Calculated properties

formula & symmetry & system & theory & theoretical smallest direct gap [eV] \\
\hline
ordered Cd0.2Zn0.8Te (100) surface & No. 82 & 19.4 Å thick & HSE06 hybrid DFT & 1.909 \\
ordered Mg0.4Zn0.6S & No. 119 & - & HSE06 hybrid DFT & 3.653 \\
MgHfAs2 (11-20) surface & No. 160 & 5.7 Å thick & HSE06 hybrid DFT & 0.452 \\
Bi3Sb3S2Te7 & No. 1 & - & r2SCAN+D4 & 0.928 \\
Sr2HgAsSb & No. 36 & - & sX-LDA & 0.239 \\
KHO & No. 14 & - & GW (G0W0@r2SCAN) & 6.607 \\
MgZn2Te3 (010) surface & No. 9 & 19.8 Å thick & DFT (PBEsol) & 1.774 \\
BaCF & C2/m & (010) surface, 8.7 Å film & r2SCAN meta-GGA & 3.350 \\
Ga3B2NP4 (11-20) surface & No. 160 & 6.9 Å thick & HSE06 hybrid DFT & 1.823 \\
Sr2CaP4 (010) surface & No. 43 & 4.3 Å thick & HSE06 hybrid DFT & 2.073 \\
MgPb2SSe2 (11-20) surface & No. 156 & 10.2 Å thick & HSE06 hybrid DFT & 2.071 \\
ordered CdS0.2Se0.2Te0.6 (11-20) surface & No. 160 & 8.9 Å thick & DFT (PBEsol) & 1.369 \\